Simulation summary

Crystal	Symmetry	Theory	Volume [Å³ per atom]
LaCuHf2N4	Cmcm	hybrid DFT (HSE06)	13